Calculated properties

[MACE-MPA-0 (machine-learned potential)] NiLi8 [I4/mmm]: incompressibility = 23 GPa
[N12] CdZnS2 [P4/mmm]: atomic volume = 18 Å³/atom